## intermetallic Sc₃Pd₁₂Sn (space group P4/mmm, no. 123)
optB88-vdW results
near-Fermi-level density of states (DOS, window half-width ≈ 0.4 eV): 0.617 states/eV per atom

## Cu₄Cd₂Ge₂SeSTe₆ (space group Cm, no. 8)
HSE results
mass density: 5.787 g/cm^3
average nearest-neighbor distance: 2.484 angstrom
cell parameter a: 11.72 angstrom
unit-cell edge length b: 8.605 angstrom
c-axis lattice parameter: 8.545 angstrom
angle β between the conventional lattice vectors a and c: 90.99 °

## AgZn2InS4 (space group I-42m), Sb substituting for Zn, 1 in 10
HSE results
computed maximum bandgap in the neighbourhood of the Fermi energy: 1.176 eV
computed gap between the highest occupied and lowest unoccupied levels: 0.805 eV
net μ_spin per cell: 1 μ_B
largest local magnetic moment (spin contribution): 0.330 μ_B
experimental value: undoped Ag0.5In0.5ZnS2 (alloy): optical gap 1.95 eV (solid solution of ZnS and AgInS2)

## Ti2NbRh3 (space group P4/mmm), (110) surface, 4.1 Å film
HSEsol+SOC results
WF: 4.25 eV

## intermetallic Sc₂CuAuGa₂ (space group Pmc2₁, no. 26)
LAK results
computed bandgap: 0.00 eV

## intermetallic Sr₂Ag (space group C2/m, no. 12)
vdW-DF results
near-Fermi-level density of states (DOS, window half-width ≈ 0.4 eV): 0.712 states/eV per atom

## SnGeSe₄, Sn-site Sb (SbSn) in a sheet, 25% Sb
r²SCAN results
near-Fermi-level density of states (DOS, window half-width ≈ 0.4 eV): 0.182 states/eV per atom

## Cs₂KRbTe₄Se₂ (space group Cm, no. 8)
PET-OMAD-S (machine-learned potential) results
remark: doubtful: it relaxed to a cell whose proportions differ from the given one's by over 8%
VRH shear modulus G: 6.84 GPa
VRH Young's modulus: 17.82 GPa
highest Γ-point phonon frequency of the simulation cell: 184.5 cm-1
E_mix (ref. Cs₂KRbTe₆ and Cs₂KRbSe₆, both Cm): 47.31 meV/atom
VRH Poisson's ratio: 0.302
longitudinal acoustic velocity (polycrystalline average): 2.291 km/s

## La4Zn3Ga (space group R-3m), (11-20) surface, 13.1 Å film
GAM results
remark: doubtful: the cell's symmetry or starting geometry may have kept it from a lower structure
WF: 2.99 eV

## V3WRh8 (space group C2/m)
HISS+SOC results
near-Fermi-level density of states (DOS, window half-width ≈ 0.4 eV): 0.624 states/eV per atom

## cubic antiperovskite Ba₃SnO
LDA results
longitudinal acoustic velocity (polycrystalline average): 3.750 km/s
aggregate shear-wave velocity VS: 2.206 km/s
ΘD (elastic): 233.0 K

## Al₆PAs₃Sb₂ (space group Pm, no. 6), neutral Sb vacancy (VSb) (site 1 of 2), 24-atom cell, from the pure elements
GGA-PBEsol results
formation energy E_f: 3.12 eV

## Fe₂CoPtB₂ (iron cobalt platinum boride) (space group Fmm2, no. 42), (110) face, 3.7 Å film
PBEsol+DMFT results
maximum PM-phase persistent d-shell moment: 2.479 μ_B
max. d-shell μ_inst: 2.724 μ_B

## intermetallic Au₇CuAl₂ (space group I4/mmm, no. 139), neutral Cu-on-Au antisite (CuAu) (11-fold site), 30-atom cell
r2SCAN+D3(BJ) results
near-Fermi-level density of states (DOS, window half-width ≈ 0.4 eV): 0.297 states/eV per atom

## (100) intermetallic MgNi₆In₅ surface (space group C2/m, no. 12), 6.5 Å film
GGA-PBEsol results
surface energy: 1.15 J m⁻²

## SiCN2 (space group Pmn21)
r²SCAN results
cell volume per atom: 8.9 Å3/atom